Simulation summary

Ta₂Ru (I4/mmm)
functional: r2SCAN
lattice constant a: 3.185 angstrom
c-axis length: 9.779 angstrom
volumetric mass density: 15.50 g/cm^3
average nearest-neighbour interatomic distance: 2.759 angstrom

Ti2NbC (C2/m)
functional: PBEsol
E_form: -0.5 eV/atom

LiMnBr₄ (I4̄)
functional: PBEsol
highest Gamma-point phonon wavenumber of the calculated cell: 343.3 1/cm
maximum local spin moment: 3.539 Bohr magnetons

Cu₃Al₂ (I4/mmm)
functional: r2SCAN
DOS within ~0.2 eV of EF: 0.220 states/eV per atom
Drude plasma energy ħω_p averaged over directions: 7.328 eV
ħω_p,ab: 7.529 eV
unscreened plasma frequency along c: 6.908 eV
ρ0λ averaged over transport directions: 10.31 10⁻¹⁶ Ω m²
basal-plane ρλ: 9.720 10⁻¹⁶ Ω m²